Simulation summary

When the reaction GeH2(g) + H* → GeH3* (insertion in a surface bond) at a surface Ge atom next to Si on (2×1) phase of H-covered Si(001) (periodic surface cell, 2.36 nm²) is calculated with r2SCAN+rVV10 (remark: not checked against measurements), the activation energy with respect to the adsorbed reactant is 0.15 eV, the ETS relative to separated reactants is -0.92 eV and the barrier for the reverse reaction is 1.47 eV.
When the reaction Cl* + H* → HCl(g) (recombinative desorption) at the two atoms of one dimer (Si-Cl and Si-H) on Si(001)-2×1:H (otherwise fully H-covered) at +1.5% in-plane strain (periodic surface cell, 2.44 nm²) is calculated with HSE06-D3(BJ)//r2SCAN+rVV10 (remark: r2SCAN+rVV10 missed its lab check on barriers; a bare dimer is flat rather than buckled in some state; no saddle was found; on this stretched face a flat dimer may be lower), the activation energy is 3.00 eV.
We ran r2SCAN+rVV10 on the etch step *Hf + *NH2 + HCl(g) + H2O(g) → *Hf-Cl + H2O(g) + NH3(g) (HCl turning NH2 into NH3, with H2O as the proton's relay) on aminated monoclinic HfO2(001) with 3.8 nm⁻² of bridging NH2 and 3.8 nm⁻² of bridging OH (1.06 nm^2 surface supercell) (remark: not checked against measurements; a barrierless path may exist; a lower path may exist; the barrier may be largely the molecule's release from another site; the surface is metastable, as it has a lower form) and found that its reaction barrier with respect to the adsorbed reactant is 0.43 eV, its transition state energy with respect to the separated reactants is -0.77 eV and its reverse barrier height referenced to the adsorbed products is 1.08 eV.
When the etch step (*O)2(*S)SiF + H2O(g) → (*O)(*S)SiF(OH) + *OH (H2O breaking the Si-O back bond; S in place of one of the site's O neighbours) on hydroxylated α-cristobalite SiO2(101) with 4.9 single silanols per nm² (1.63 nm^2 surface supercell) is calculated with ωB97M-V//r2SCAN+rVV10 (remark: r2SCAN+rVV10 missed its lab check on barriers), the reaction barrier with respect to the adsorbed reactant is 1.92 eV, the transition state energy with respect to the separated reactants is 1.32 eV and the reverse activation barrier, Ea,rev is 0.96 eV.